First-principles data

ωB97M-V/SMD//B3LYP-D4 predicts that the second transition state in the aqueous cleavage of the Si-C bond of SiF3-CH2SiH3 (a cluster model of SiC or SiCO) by HF (3 further explicit waters, etchant at 1 mol/L, associative path; at this point: Si-O forms, Si-C breaks and 2 H transfers) has a Wiberg bond index of the Si–C bond to the leaving group of 0.50, an IAO charge on the central Si atom of 2.03 e and a charge of the departing C atom in the intrinsic atomic orbital basis of -1.10 e.